{"compound": "the reaction Ru(tmm)(CO)3* → Ru(tmm)(CO)2* + CO* on Ru(10-15) precovered with 11.8 H per nm²", "system": "1.69 nm² cell, tmm: trimethylenemethane", "method": "rev-vdW-DF2", "remark": "this method missed its lab check on clean surfaces' barriers; a ligand is bound by another atom than usual", "activation barrier relative to the adsorbed reactant [eV]": 0.03}
{"compound": "surface reaction Si₂Cl₆(a) → SiCl₂SiCl₃(a) + Cl(a) on the Si termination of Mo₃Si(110) in the presence of 8.9 preadsorbed Si atoms per nm²", "system": "1.35 nm² cell", "method": "RPBE//rev-vdW-DF2", "remark": "the saddle is mainly another motion than the bond's breaking; the reactant is unbound in this method, so this means little", "activation barrier relative to the adsorbed reactant [eV]": 0.81}
{"compound": "the reaction cyclo[C(CH3)(O)CHCHCHCH]* → cyclo[C(CH3)(O)CHCCHCH]* + H* on Rh(100)", "method": "RPBE//rev-vdW-DF2", "activation barrier relative to the adsorbed reactant [eV]": 1.02}
{"compound": "the reaction SiH(CH3)3* → SiH(CH3)2* + CH3* on Mo(110) precovered with 2.3 acac per nm²", "system": "1.75 nm² cell, acac: acetylacetonate", "method": "rev-vdW-DF2", "remark": "this method missed its lab check on clean surfaces' barriers; the layer has a lower arrangement that the search missed; only an estimate, as no saddle converged; further bonds break past the saddle", "activation barrier relative to the adsorbed reactant [eV]": 1.19, "TS energy vs. gas-phase reactant [eV]": 0.75}
{"compound": "reaction Ni(dmap)2* → Ni(dmap)* + dmap* on Ni/Si-terminated NiSi(111) precovered with 3.9 I per nm²", "system": "1.54 nm² cell, dmap: 1-dimethylamino-2-propoxide", "method": "RPBE//rev-vdW-DF2", "activation barrier relative to the adsorbed reactant [eV]": 0.28}
{"compound": "reaction AlH(MeCp)* → AlH* + (MeCp)* on Al-terminated D023-ZrAl3(110)", "method": "rev-vdW-DF2", "remark": "this method missed its lab check", "activation barrier relative to the adsorbed reactant [eV]": 0.55}
{"compound": "the reaction Al(CH3)2Cl* → Al(CH3)2* + Cl* on Al/Ni-terminated NiAl(110) precovered with 8.5 CO per nm²", "system": "0.94 nm² cell", "method": "optB88-vdW//rev-vdW-DF2", "remark": "the same calculation in rev-vdW-DF2 missed its lab check on clean surfaces' barriers; the saddle has no imaginary mode on a rigid slab", "activation barrier relative to the adsorbed reactant [eV]": 0.34}
{"compound": "bond scission in SiHN(C(CH₃)(NCH(CH₃)₂))(CH(CH₃)₂)* giving iPr-amd* + SiH* on CoSi₂(110) with mixed Co/Si termination", "system": "iPr-amd: N,N'-diisopropylacetamidinate", "method": "rev-vdW-DF2", "remark": "this method missed its lab check; the barrier may be too low, as DFT didn't follow the whole path", "activation barrier relative to the adsorbed reactant [eV]": 0.55}
{"compound": "surface reaction CCCHO_ads → HCO_ads + C2_ads over Ir(100)", "method": "rev-vdW-DF2", "remark": "this method missed its lab check", "activation barrier relative to the adsorbed reactant [eV]": 0.86}
{"compound": "Al–Cl bond cleavage in surface-bound Al(N(CH₃)₂)2Cl, giving adsorbed Al(N(CH₃)₂)2 and adsorbed Cl, on Al/Cu-terminated η2-CuAl(001) (lattice axes b < c < a)", "method": "optB88-vdW//rev-vdW-DF2", "remark": "the same calculation in rev-vdW-DF2 missed its lab check", "activation barrier relative to the adsorbed reactant [eV]": 1.03, "TS energy vs. gas-phase reactant [eV]": -2.38}
{"compound": "reaction Ta(N(CH3)2)5* → Ta(N(CH3)2)4* + N(CH3)2* on N-terminated ε-TaN(10-11)", "method": "RPBE//rev-vdW-DF2", "remark": "the reactant is unbound in this method, so this means little; the top lies below the separated reactants or products", "activation barrier relative to the adsorbed reactant [eV]": -0.08}
{"compound": "the reaction Al(N(CH3)2)F* → AlF* + N(CH3)2* on Al/Ru-terminated RuAl(110)", "method": "rev-vdW-DF2", "remark": "this method missed its lab check", "activation barrier relative to the adsorbed reactant [eV]": 0.45}
{"compound": "Ta(CH₃)₃Cl₂* dissociation into Ta(CH₂)(CH₃)₂Cl₂* and H* on Si-terminated TaSi₂(10-12) with 17.7 preadsorbed Ta atoms per nm²", "system": "1.53 nm² cell", "method": "optB88-vdW//rev-vdW-DF2", "remark": "the same calculation in rev-vdW-DF2 missed its lab check on clean surfaces' barriers; the surface itself rearranges; it may split as it lands; the layer has a lower arrangement that the search missed", "activation barrier relative to the adsorbed reactant [eV]": 0.45}
{"compound": "the reaction CH2NH* → CH2N* + H* on Sc/Si-terminated ScSi(010) (axes c < a < b)", "method": "r2SCAN+rVV10//rev-vdW-DF2", "remark": "the same calculation in rev-vdW-DF2 missed its lab check", "activation barrier relative to the adsorbed reactant [eV]": 1.18, "TS energy vs. gas-phase reactant [eV]": -0.70}
{"compound": "the reaction CoCp(CO)2* → Co(cyclo[CCHCHCHCH])(CO)2* + H* on Co/Si-terminated CoSi(100) precovered with 2.6 N(CH3)2 per nm²", "system": "1.56 nm² cell", "method": "RPBE//rev-vdW-DF2", "remark": "an adsorbed state may be short-lived; the reactant is unbound in this method, so this means little", "activation barrier relative to the adsorbed reactant [eV]": 0.60}
{"compound": "MoOI₂* → MoOI* + I* on the Si-terminated Mo₅Si₃(110) surface", "method": "rev-vdW-DF2", "remark": "this method missed its lab check; the barrier may be too low, as DFT didn't follow the whole path", "activation barrier relative to the adsorbed reactant [eV]": 1.02}
{"compound": "the reaction CH3CH2CH2C* → CH3CH2CHC* + H* on Si-terminated HfSi(210) (axes b < c < a)", "method": "rev-vdW-DF2", "remark": "this method missed its lab check", "activation barrier relative to the adsorbed reactant [eV]": 0.54}
{"compound": "I elimination from adsorbed SiFI₃ to adsorbed SiFI₂ on Si-terminated ZrSi₂(021) (lattice axes c < a < b)", "method": "rev-vdW-DF2", "remark": "this method missed its lab check; the saddle is mainly another motion than the bond's breaking", "activation barrier relative to the adsorbed reactant [eV]": 0.01, "TS energy vs. gas-phase reactant [eV]": -0.81}
{"compound": "dissociation of adsorbed Si₃H₈ into adsorbed SiH₃SiH₂SiH₂ and H on F-covered, Si-terminated tetragonal MoSi₂(112) (14.5 F nm⁻²)", "system": "1.24 nm² cell", "method": "r2SCAN+rVV10//rev-vdW-DF2", "remark": "the same calculation in rev-vdW-DF2 missed its lab check on clean surfaces' barriers; the surface itself rearranges; the layer rearranges into a lower form than its reference; the layer has a lower arrangement that the search missed; the barrier may be far too high, as the path may not begin at the reactant's lowest pose; counts from the reactant's rearranged layer; the top may be too high, as its layer is in a higher form than the reactant's; may include a further rebuilding of the surface", "activation barrier relative to the adsorbed reactant [eV]": 1.62}
{"compound": "N(CH₃)₂* dissociation into CH₃NCH₂* and H* on Si-terminated NbSi₂(10-12) with 5.9 preadsorbed N atoms per nm²", "system": "1.53 nm² cell", "method": "rev-vdW-DF2", "remark": "this method missed its lab check on clean surfaces' barriers; the surface itself rearranges; the layer has a lower arrangement that the search missed; the barrier may be too low, as DFT didn't follow the whole path", "activation barrier relative to the adsorbed reactant [eV]": 1.33}